At3CsRb2 (P-3m1) (+0.5% biaxial strain in the (0001) plane) was studied in DFT-PBEsol, where its average volume per atom equals 55 Å³ per atom.
In2Nb (P4/mmm) was studied in PET-MAD-S 1.6 (machine-learned potential), where its average volume per atom equals 22 Å³ per atom.
Within Stillinger-Weber (force field), ordered Cd0.5Hg0.5S0.5Te0.5 (Pmm2) (-0.8% biaxial strain in the (001) plane) is found to have an average volume per atom of 29 Å³ per atom.
Within HSEsol, CoPtSi (F-43m) is found to have an average volume per atom of 13 Å³ per atom.
Within mBEEF, ordered Ga0.4Al0.6As (Cm) (at 2 GPa) is found to have an average volume per atom of 22 Å³ per atom.
Within HSE12s+SOC, In2SY2 (R-3m) is found to have an average volume per atom of 26 Å³ per atom.
ordered In0.5Al0.5BP2 (Pm) was studied in DFT-PBEsol, where its average volume per atom equals 17 Å³ per atom.
CsKAsH (P3m1) was studied in B1WC, where its average volume per atom equals 32 Å³ per atom.